Simulation summary

amorphous In-Ga oxide (In:Ga = 1:2), O atom (of a hydroxyl; neighbours Ga at 1.97 Å (which has 5 O), Ga at 1.99 Å (6 O); H at 0.970 Å; 0.97 Å from the defect) at interstitial H (charge +1; as a hydroxyl; nearest metals Ga at 2.5 Å, Ga at 2.5 Å, Ga at 2.7 Å, Ga at 3.3 Å and Ga at 3.5 Å), 1 eV broadening, energy scale calibrated to ZnO's measured peak / r²SCAN with half a core hole (remark: such values missed their lab check; a learned potential made the glass) / O K-edge absorption onset at a cross section of 0.25 Mb 534.84 eV / absorption-weighted mean photon energy ⟨E⟩ at the O K edge from 528 to 548 eV 540.45 eV / O K-edge XANES peak energy (peak 1 of 3) 536.8 eV / position of the 2nd of 3 oxygen K-edge absorption peaks 540.9 eV / O K-edge XANES peak position (peak 3 of 3) 546.1 eV
a-GaZnO (Ga:Zn = 1:1), O atom (neighbours Ga at 1.83 Å (which has 4 O), Zn at 1.92 Å (4 O), Zn at 2.00 Å (3 O); 3.23 Å from the defect) at an O vacancy (charge 0; the missing O was bonded to 4 Zn; nearest metals Zn at 1.8 Å, Zn at 1.8 Å, Zn at 1.9 Å, Zn at 3.0 Å and Ga at 3.3 Å), broadened by 1 eV, energy scale aligned to the experimental peak of ZnO / r²SCAN with a full core hole (remark: such values missed their lab check; a learned potential made the glass) / O K-edge absorption onset at a cross section of 0.25 Mb 531.70 eV / absorption-weighted mean photon energy ⟨E⟩ at the O K edge from 528 to 548 eV 538.77 eV / O K-edge XANES peak energy (peak 1 of 4) 533.3 eV / position of the 2nd of 4 oxygen K-edge absorption peaks 535.0 eV / O K-edge XANES peak position (peak 3 of 4) 538.1 eV / E$_{peak}$ (O K-edge XAS, peak 4 of 4) 545.4 eV
amorphous In-Ga oxide (In:Ga = 1:1), O atom (neighbours Ga at 1.85 Å (which has 4 O), Ga at 1.88 Å (4 O), Ga at 1.95 Å (4 O)), defect-free, quenched sample 7, 1 eV broadening, energy scale calibrated to ZnO's measured peak / r²SCAN with half a core hole (remark: such values missed their lab check; a learned potential made the glass) / O K-edge absorption onset at a cross section of 0.25 Mb 533.22 eV / absorption-weighted mean photon energy ⟨E⟩ at the O K edge from 528 to 548 eV 539.05 eV / O K-edge XANES peak energy (peak 1 of 2) 536.0 eV / position of the 2nd of 2 oxygen K-edge absorption peaks 538.8 eV
low-density amorphous InGaZnO$_4$ (4.75 g/cm³), mean spectrum of 8 random O atoms, melt-quench model no. 5, without defects, 1 eV smearing, energy calibration from the experimental ZnO peak position / r²SCAN with a full core hole (remark: such values missed their lab check; a learned potential made the glass) / O K-edge absorption onset at a cross section of 0.25 Mb 532.18 eV / absorption-weighted mean photon energy ⟨E⟩ at the O K edge from 528 to 548 eV 538.61 eV / O K-edge absorption peak energy (single peak) 535.5 eV